Computed values

crystal, space group, case, functional, remark, ¹³⁹La Fermi contact hyperfine coupling [MHz], ¹³⁹La dipolar hyperfine term A_dip (A∥ = A_iso + 2A_dip) [MHz]
hexagonal La2O3, P-3m1, "N on O's site next to Y on La's site, charge 0, spin 1/2, on the O site with 6 La at a mean 2.73 Å, about Cs symmetry, nucleus: La with 6 O at 2.36 to 2.72 Å and 1 N at 2.71 Å, 2.71 Å from the atom with the most spin, mean of 2 alike", r2SCAN on HSE06 geometries, the isotropic part lacks core polarization, 28.9, 15.7